DFT results

Y6HgIn5 (space group Cmmm) by MACE-MPA-0 (machine-learned potential) (remark: without LO-TO splitting) => top zone-centre optical mode 152 cm^-1